First-principles data

[r2SCAN+rVV10] Nb(110) slab, initially bare, with Br surface coverage of 9.8 atoms per square nanometre, 0.92 nm² cell (remark: from a provisional projection): initial-state average ICOHP of the back bonds to Nb left unbroken, for surface Nb that gains 3 added Br neighbours = -2.13 eV, avg. ICOHP (Nb–Nb back bonds, intact), after modification, surface Nb bound to 3 added Br = -1.81 eV
[rev-vdW-DF2] sublimation 1/3 Al3(C6H18PSi2)3H6(s) → AlC6H20PSi2(g) (C6H18PSi2 has SMILES C[Si](C)(C)[P-][Si](C)(C)C), molecular crystal, space group P63 (remark: this method missed its lab check on differences between like compounds; this functional's sublimation energies depend on the pseudopotentials): ΔE_sub (static, no vibrations) = 182.8 kJ/mol, sublimation enthalpy ΔH_sub at 298 K = 176.5 kJ/mol
[HISS] undercoordinated C atom with three Si neighbours near the interface of 4H-SiC/SiO2 on the polar faces of the 4H-SiC, 0.8 Å into the 4H-SiC from interface 2, the C face, (000-1), of 4H-SiC against SiO2, total charge 0, reaction: C• + H2S → C-SH + H (remark: one path at one site in one model; the bonds that change differ from those named; the end is hardly a minimum; not checked against measurements): ΔEFS vs. DB⁰ + H2S(g) = 2.71 eV
[HISS] O vacancy with added H near the interface of HfO2/SiO2 on Si(001) (model 2), 1.0 Å into the amorphous SiO2 from interface 1, the upper (001) face of Si against SiO2 (remark: one site in one model; shallow levels aren't counted): ground-state charge state in the p-type limit (EF at the Si VBM) = 1 e, stable charge state at the Si CBM = 0.00 e